{"formula": "tetragonal SrLaZr2O6", "sg": "I-42m, tetragonal", "xc": "MACE-MPA-0 (machine-learned potential)", "formation energy [eV atom⁻¹]": -3.37}